r²SCAN on PBEsol geometries predicts that antisite disorder in RhSi [Pnma] (long-range order parameter 0.76, where 1 is ordered and 0 random) (remark: the lattice partly rebuilt itself on relaxing; a cell changed shape, which a film might not allow) has a density of states at the Fermi level of 0.35 states/(eV atom) and an energy above the perfect crystal of 0.227 eV/atom.